1. amorphous In78Si22 oxide: r2SCAN with HSE06's shift (remark: a learned potential made the glass) refractive index (633 nm) 1.982
2. amorphous silicon boron aluminum oxynitride (B/(Si+B+Al) = 0.21, Al/(Si+B+Al) = 0.2, N/(N+O) = 0.33): r2SCAN (remark: a learned potential made the glass) ε$_s$ 5.53
3. amorphous Hf68Ba32 oxynitride with 50% N: r2SCAN (remark: a learned potential made the glass) ε$_s$ 18.2
4. amorphous Si$_{0.27}$Te$_{0.73}$O$_2$: r2SCAN with HSE06's shift (remark: a learned potential made the glass) calculated Tauc optical gap 3.74 eV, refractive index (633 nm) 1.990
5. amorphous Ti$_{0.38}$Pb$_{0.27}$Nb$_{0.2}$Ta$_{0.15}$O$_{1.905}$: r2SCAN+rVV10 (remark: a learned potential made the glass) ρ 6.202 g/cm^3, elastic modulus (E) 71.7 GPa, average cation coordination number 5.82, average bond distance 2.141 Å, formation energy -2.80 eV/atom
6. amorphous Si$_{0.83}$Li$_{0.17}$O$_{1.75}$: r2SCAN (remark: a learned potential made the glass) ε$_s$ 4.61
7. amorphous silicon lanthanum boron oxynitride (La/(Si+La+B) = 0.4, B/(Si+La+B) = 0.05, N/(N+O) = 0.42): r2SCAN (remark: a learned potential made the glass) ε$_s$ 15.1
8. amorphous Co$_{0.8}$Hf$_{0.08}$B$_{0.12}$: r2SCAN (remark: a learned potential made the glass) ρ 9.468 g/cm^3, mean coordination 12.1, average bond distance 2.489 Å, formation energy 0.00151 eV/atom
9. amorphous Ge$_{0.39}$Te$_{0.5}$Se$_{0.11}$: r2SCAN with HSE06's shift (remark: a learned potential made the glass) refractive index (1550 nm) 4.200
10. amorphous Ga$_{0.16}$As$_{0.45}$Se$_{0.39}$: r2SCAN (remark: a learned potential made the glass) ε$_s$ 13.9
11. amorphous Hf$_{0.32}$La$_{0.3}$Zr$_{0.28}$Nb$_{0.1}$O$_{1.9}$: r2SCAN with HSE06's shift (remark: a learned potential made the glass) calculated Tauc optical gap 4.84 eV, refractive index (633 nm) 2.102
12. amorphous Si$_{0.68}$B$_{0.32}$O$_{1.84}$: r2SCAN with HSE06's shift (remark: a learned potential made the glass) calculated Tauc optical gap 8.26 eV, refractive index (633 nm) 1.459
13. amorphous Bi$_{0.17}$Te$_{0.83}$O$_{1.92}$: r2SCAN with HSE06's shift (remark: a learned potential made the glass) calculated Tauc optical gap 3.68 eV, refractive index (633 nm) 2.178
14. amorphous Al58Sr22Hf20 oxide: r2SCAN+rVV10 (remark: a learned potential made the glass) ρ 4.808 g/cm^3, elastic modulus (E) 107 GPa, average cation coordination number 5.23, average bond distance 2.104 Å, formation energy -3.36 eV/atom
15. amorphous In$_{0.38}$Ga$_{0.34}$Zn$_{0.28}$O$_{1.36}$: r2SCAN with HSE06's shift (remark: a learned potential made the glass) refractive index (633 nm) 2.027
16. amorphous Al$_{0.35}$La$_{0.35}$Si$_{0.3}$O$_{1.65}$: r2SCAN (remark: a learned potential made the glass) ε$_s$ 11.7
17. amorphous Zr67Y33: r2SCAN (remark: a learned potential made the glass) ρ 5.712 g/cm^3, mean coordination 12.0, average bond distance 3.324 Å, formation energy 0.163 eV/atom
18. amorphous Si55Al28La17 oxide: HSE06 (remark: a learned potential made the glass) calculated E$_g$ (with band tails) 5.90 eV
19. amorphous Si–N (77 at.% Si and 23 at.% N, 2.579 g/cc): r2SCAN+rVV10 (remark: a learned potential made the glass) elastic modulus (E) 146 GPa, mean coordination 3.78, average bond distance 2.135 Å, formation energy -0.203 eV/atom, calculated pressure 0.62 GPa
20. amorphous As$_{0.28}$Sb$_{0.1}$Te$_{0.38}$Se$_{0.24}$: r2SCAN with HSE06's shift (remark: a learned potential made the glass) refractive index (1550 nm) 3.733
21. amorphous Si$_{0.61}$P$_{0.25}$Al$_{0.14}$O$_{2.055}$: r2SCAN (remark: a learned potential made the glass) ε$_s$ 3.92
22. glassy Zr-Al-O (cation ratio Zr:Al = 68:32): r2SCAN+rVV10 (remark: a learned potential made the glass) ρ 4.888 g/cm^3, elastic modulus (E) 139 GPa, average cation coordination number 5.96, average bond distance 2.055 Å, formation energy -3.51 eV/atom
23. amorphous Ge$_{0.23}$Sb$_{0.42}$Te$_{0.35}$: r2SCAN+rVV10 (remark: a learned potential made the glass) ρ 5.827 g/cm^3, elastic modulus (E) 28.9 GPa, mean coordination 3.00, average bond distance 2.789 Å, formation energy 0.0811 eV/atom
24. amorphous Al$_{0.4}$Ga$_{0.3}$Zn$_{0.2}$Mg$_{0.1}$O$_{1.35}$: r2SCAN+rVV10 (remark: a learned potential made the glass) ρ 4.106 g/cm^3, elastic modulus (E) 118 GPa, average cation coordination number 4.35, average bond distance 1.876 Å, formation energy -2.53 eV/atom